r²SCAN+rVV10 gives trigonal MoNbS4 (space group No. 164) ((0001)-plane biaxial strain: +0.8%) (remark: doubtful: the average over energy may be far from the value at the Fermi level itself, and can even change the other way) a mean density of states in a window of roughly ±0.4 eV centred on E_F of 0.342 states/eV per atom.